DFT results

α-cristobalite SiO2(101) with 4.9 single silanols per nm², band of the bend of OH bonded to Si (mixed with the Si-O stretch of OH bonded to Si; motion of the slab's own bonds; one mode per cell) at the reacting site before the step O-SiMe3* + SiH2(NEt2)2 → O-SiH2(NEt2)* + SiMe3(NEt2) (earlier: SiMe3(NMe2) binds at O-H and loses NMe2 as HNMe2), 1.6 nm² cell | rev-vdW-DF2 (remark: not checked against measurements) | absolute IR intensity A per cell (E-field perpendicular to the surface) 4.7 km/mol